Calculated properties

harmonic transition-state theory on RPBE//rev-vdW-DF2 predicts that (CH3)3CNH2(a) → CH3C(CH2)(CH3)NH2(a) + H(a) on the Ir(111) surface with a preadsorbed fluorine density of 11.6 atoms/nm² (slab cell with a surface area of 1.03 nm²) (remark: any barrier to entering the layer is left out; may be too fast, as any rise to the separated fragments isn't counted) has a log10 of the reaction probability per collision from the gas (300 °C, if the layer doesn't block it) of 0.0.
harmonic transition-state theory on rev-vdW-DF2 gives AlH(CH3)2(ads) → Al(CH3)2(ads) + H(ads) on θ-CuAl2(001) (Al termination, Cu precoverage 21.9 nm⁻²) (slab cell with a surface area of 1.46 nm²) (remark: this method missed its lab check on clean surfaces' barriers; the layer has a lower arrangement that the search missed; the barrier may be too high, as the path starts above the reactants' lowest state; the surface itself rearranges; counts from the reactant's rearranged layer; the layer is metastable) a log10 of the reaction probability per collision from the gas (300 °C) of 0.0.
harmonic transition-state theory on optB88-vdW//rev-vdW-DF2 gives the reaction Ru(EtCp)(dmpd)* → Ru(CH3C(CH)CHC(CH2)CH3)(EtCp)* + H* on Ru(0001) precovered with 7.5 O per nm² (1.59 nm² cell, dmpd: 2,4-dimethylpentadienyl) (remark: the same calculation in rev-vdW-DF2 missed its lab check on clean surfaces' barriers; any barrier to entering the layer is left out; may be too fast, as any rise to the separated fragments isn't counted) a log10 of the reaction probability per collision from the gas (300 °C, if the layer doesn't block it) of 0.0.
harmonic transition-state theory on optB88-vdW//rev-vdW-DF2 gives decomposition of surface-bound Si2H6 to SiH3SiH2* and H* on Ru/Si-terminated CsCl-type RuSi (110) (remark: the same calculation in rev-vdW-DF2 missed its lab check on barriers; it probably has a faster way to split) a log10 of the reaction probability per collision from the gas (300 °C) of 0.0.
harmonic transition-state theory on rev-vdW-DF2 gives the reaction SiH4* → SiH3* + H* on Mo(110) precovered with 7.1 F per nm² (1.12 nm² cell) (remark: this method missed its lab check on clean surfaces' barriers; the layer rearranges into a higher form than its reference, and a lower one may exist) a log10 of the reaction probability per collision from the gas (300 °C, if the layer doesn't block it) of 0.0.
harmonic transition-state theory on RPBE//rev-vdW-DF2 predicts that NH3(ads) → NH2(ads) + H(ads) on acetylacetonate-covered Rh(111) (1.3 ligands/nm²) (1.57 nm² cell, acac: acetylacetonate) (remark: any barrier to entering the layer is left out) has a log10 of the reaction probability per collision from the gas (300 °C, if the layer doesn't block it) of -9.3.
harmonic transition-state theory on rev-vdW-DF2 gives the reaction Si2H6* → 2 SiH3* on Si-terminated C54-TiSi2(111) precovered with 4.4 CH3CH(CH3)O per nm² (slab cell with a surface area of 1.36 nm²) (remark: this method missed its lab check on clean surfaces' barriers; the layer has a lower arrangement that the search missed; the surface itself rearranges; counts from the reactant's rearranged layer; the top may be too high, as its layer is in a higher form than the reactant's; the search may have missed a lower arrangement of the layer; only an estimate, as no saddle converged) a log10 of the reaction probability per collision from the gas (300 °C, if the layer doesn't block it) of -14.7.
harmonic transition-state theory on r²SCAN+rVV10//rev-vdW-DF2 gives CH3Cl* → CH3* + Cl* on the Sc/Si-terminated ScSi(010) surface (lattice constants c < a < b) (remark: the same calculation in rev-vdW-DF2 missed its lab check on barriers) a log10 of the reaction probability per collision from the gas (300 °C) of 0.0.
harmonic transition-state theory on optB88-vdW//rev-vdW-DF2 gives SiH3CH3* dissociation into SiH2CH3* and H* on the Si-terminated (112) surface of tetragonal MoSi2 with 14.5 preadsorbed F atoms per nm² (slab cell with a surface area of 1.24 nm²) (remark: the same calculation in rev-vdW-DF2 missed its lab check on clean surfaces' barriers; the layer has a lower arrangement that the search missed; the surface itself rearranges; the layer rearranges into a higher form than its reference, and a lower one may exist; may include a further rebuilding of the surface) a log10 of the reaction probability per collision from the gas (300 °C, if the layer doesn't block it) of -7.9.
harmonic transition-state theory on RPBE//rev-vdW-DF2 predicts that the reaction Ni(CH2CHCH2)(Cp)* → Ni(cyclo[CCHCHCHCH])(CH2CHCH2)* + H* on Si-terminated NiSi2(111) precovered with 5.2 I per nm² (1.15 nm² cell) (remark: the surface itself rearranges; DFT didn't follow the whole path; may be too fast, as any rise to the separated fragments isn't counted) has a log10 of the reaction probability per collision from the gas (300 °C, if the layer doesn't block it) of -37.6.
harmonic transition-state theory on rev-vdW-DF2 predicts that the reaction Ni(PF3)4* → Ni(PF3)3* + PF3* on Al/Ni-terminated NiAl(110) precovered with 4.9 Al(CH3) per nm² (slab cell with a surface area of 1.64 nm²) (remark: this method missed its lab check on clean surfaces' barriers; any barrier to entering the layer is left out; only an estimate, as no saddle converged) has a log10 of the reaction probability per collision from the gas (300 °C, if the layer doesn't block it) of -6.9.
harmonic transition-state theory on optB88-vdW//rev-vdW-DF2 gives SiH2I2_ads → SiH2I_ads + I_ads on silicon-terminated NbSi2(10-12) (remark: the same calculation in rev-vdW-DF2 missed its lab check on barriers; it probably has a faster way to split) a log10 of the reaction probability per collision from the gas (300 °C) of 0.0.
harmonic transition-state theory on rev-vdW-DF2 gives the dissociation of adsorbed AlH2F into adsorbed AlHF and H on the Al/Ir-terminated IrAl(110) surface (remark: this method missed its lab check on barriers) a log10 of the reaction probability per collision from the gas (300 °C) of 0.0.